Formula	Symmetry	Case	Functional	Mass that the first step gives off as O2 [%]
perovskite calcium metaplumbate	-	-	r2SCAN	1.8
lithium metaperiodate	P2/c, #13	species: O2, start: crystal	rev-vdW-DF2	8.1
NaLiNi2O4	C2/m, #12	-	r2SCAN+U	3.8